Task: estimate the r2SCAN ΔSCF on r2SCAN+rVV10 geometries result for a V atom (in Cl2OV; bonded to O and 2 Cl, and to 2 O of the surface) of the adsorbed product of the step O-H* + VOCl3 → O-VOCl2* + HCl on OH-terminated m-HfO2(-111) (terminal OH: 2.3 nm⁻², bridging OH: 2.3 nm⁻²) (surface concentration Γ = 0.76 nm⁻²) (remark: its lab check passed, but had no case like this; its calibration, in a metal, may not carry over; the product may have lower forms; less sure, as electrons probably drifted into a level that the hole pulls down; less sure for a transition metal in a compound).
Answer: V 2p3/2 core ionization energy (relative to the vacuum level of the surface with no adsorbate, calibrated using one experimental peak) 522.32 eV